Simulation summary

At the optB88-vdW//r2SCAN+rVV10 level, the reaction Ru(tmm)(CO)3 → Ru(tmm)(CO)2* + CO* (Ru(tmm)(CO)3 = tricarbonyl(trimethylenemethane)ruthenium) at a full inhibitor layer of trimethoxy(propyl)silane (bound by Si(nPr)(OMe)3 → SiC6H15O3* + ½ H2; 1.8 per nm²) on clean Pt(111) (1.67 nm² cell) (remark: not checked against measurements; the inhibitors move aside, over an unknown barrier) shows a reaction energy with the products still adsorbed, referenced to the separated reactants of -0.54 eV.
According to r2SCAN-D4/SMD//B3LYP-D4 with 12 explicit outer waters, aqueous complex formation ([Cd(H₂O)₇]^2+ + C₃H₃N₂^- = [Cd(C₃H₃N₂)(H₂O)₅]^+ + 2 H₂O) (ligand, in any protonation state: pyrazole) (remark: the same calculation in ωB97M-V/SMD missed its lab check; the method's mean absolute error on like measurements is 1.9 log units) has a log10 of the stability constant at 25 °C of 5.9.
At the BEEF-vdW on rescaled rev-vdW-DF2 geometries level, hydrogen outdiffusion at the copper (110) surface (1.8 H atoms/nm², from its most stable site 2.15 to 4.3 Å deep to that up to 2.15 Å deep) shows an energy barrier for the entire pathway, neglecting zero-point vibrational energy of 0.29 eV.
According to PBEsol, perovskite SrTiO3 with 1 In for Ti and 1 F for O in 4 formula units (lowest arrangement found, stress-free, space group P1, pseudocubic axes a ≤ b ≤ c) (remark: not checked against measurements) has a unit cell parameter a of 3.907 angstrom, a b-axis length of 3.980 angstrom, a cell parameter along the c axis of 3.987 angstrom, a unit-cell volume per formula unit (V/Z) of 62.00 Å3, an average inter-octahedral bond angle at the shared anions of 163.8 deg and a maximum absolute deviation of the lattice angles α, β, γ from 90° of 0.3 deg.
According to a collision-limit estimate on r2SCAN-D4//PBE0-D3(BJ) with Lindemann falloff, the gas-phase reaction Zr(N(CH3)2)3Cp → Zr(N(CH3)2)3 + Cp (remark: not checked against measurements) has an upper bound on the rate constant as log10(k/s⁻¹), 300 °C, 100 Pa N₂ of -14.2.
According to r2SCAN on r2SCAN+rVV10 geometries, a C atom (in C2H6Ga; bonded to 3 H and Ga; one of 2 alike) of the adsorbed product of the step O-H* + GaMe3 → O-GaMe2* + CH4 on hydroxylated β-Ga2O3(010), with 5.8 terminal OH and 5.8 bridging OH per nm² (coverage 0.73 per nm²) (remark: the product may have lower forms) has a ground-state Bader charge of C of -0.45 e, a Q_Bader of C (final state, incl. core-hole charge) of -1.23 e, a ΔN_Bader of the adsorbate (core-hole state minus ground state, overestimates charge transfer) of 0.17 and a max–min spread in initial-state C 1s chemical shifts among like atoms of 0.31 eV.
According to r2SCAN+rVV10, SiMe2(NMe2)2 adsorbed on bare α-MoO3(010) (coverage 0.77 per nm², reacted: split into SiC5H15N2 (on Mo and O) and CH3O (with O from the surface, unbound), 1 Si-C bond opened) (remark: not checked against measurements; other products may be lower) has an adsorption energy of the reacted state relative to the gas-phase molecule (negative if exothermic) of -1.30 eV.
According to r2SCAN-D4//ωB97X-D3(BJ), gas-phase dissociative attachment (e + AlF₂(NH₂) → NH₂ + AlF₂⁻) (remark: not checked against measurements) has a reaction threshold energy from thermochemistry at 0 K of 2.57 eV.
At the r2SCAN+rVV10 level, MoO2Cl2 adsorbed on a full inhibitor layer of trimethoxy(propyl)silane (bound by Si(nPr)(OMe)3 → SiC5H13O2* + CH2O* + ½ H2; 2.0 per nm²) on clean Mo(110) (1.54 nm² cell) (remark: not checked against measurements; it binds more strongly between the inhibitors; the adsorbed precursor is ionized, so this holds only at about one per cell) shows a molecular adsorption energy (negative if bound) of -1.10 eV.
According to r²SCAN, an O atom (bonded to 2 In and 2 Ga; 3.73 Å from the defect) at an O vacancy (charge 0; the missing O was bonded to 3 In and 1 Ga; nearest metals In at 1.7 Å, In at 2.2 Å, Ga at 2.2 Å, In at 2.3 Å and Ga at 3.5 Å) in a-InGaZnO₄ (remark: not checked against measurements; a learned potential made the glass; it may ionize in a larger cell; with the core hole its sign may differ) has an initial-state oxygen 1s core-electron binding energy minus its mean value in the film without defects of -0.05 eV and an O 1s binding energy shift without final-state effects, relative to the same atom in the absence of the defect of -0.23 eV.
According to r2SCAN on r2SCAN+rVV10 geometries, intact adsorbed AlMe2Cl on bare NiSi(010), in the setting Pnma, whose b is the shortest axis (coverage 0.89 per nm²) (remark: the thin slab distorts; the surface is metastable, as it has a lower form; at best metastable, as a reacted form is lower) has a work function of the adsorbate-covered surface of 4.43 eV.
At the r2SCAN+rVV10 level, an adsorbed Ge monomer on the p(2×2) buckled-dimer phase of clean Si(100) (remark: not checked against measurements; probably depends on the cell's size) shows an adsorption energy relative to the free atom (negative = bound) of -3.858 eV.